Computed values

ordered RbNa0.5Li0.5Te (space group Pccm) was studied in HSE06, on r2SCAN+rVV10's cells, where its slope of the HSE06 band gap with pressure equals 173 meV per GPa and its HSE06 gap's slope with the logarithm of the volume equals -3.35 eV.